Simulation summary

We ran LAK on r2SCAN geometries on an O atom (bonded to 1 In and 2 Ga at 1.89 to 2.18 Å) in In-Ga-O in the amorphous phase (In:Ga at. ratio 1:5) (defect-free, melt-quenched sample 4) (remark: such values missed their lab check; a learned potential made the glass) and found that its nuclear quadrupole coupling constant C_Q of ¹⁷O is 4.80 MHz.